First-principles data

RhO(OH) (rhodium(III) oxide hydroxide) [R3m] / r²SCAN+D4 / V/N: 9.2 Å3/atom
Ca2PF [Pnma] / DFT (r2SCAN) / calculated minimum direct band gap: 1.89 eV
manganese chromium oxide MnCrO3 [Cc] / r²SCAN+rVV10 / formation enthalpy: -2.28 eV/atom
LiSiBO4 [I-4] / hybrid DFT (HSE06) / formation enthalpy: -2.69 eV/atom
rubidium iron fluoride RbFeF3 [P4/mmm] / r²SCAN+rVV10 / V/N: 14.3 Å3/atom
K2MnCl5 [I4mm] / r²SCAN+U / calculated bandgap energy: 0.86 eV
OH2I2 [P21], non-spin-polarized / r²SCAN+D4 / V/N: 25.0 Å3/atom
yttrium cobalt bromide Y2CoBr2 [P21/m] / r²SCAN+rVV10 / V/N: 27.2 Å3/atom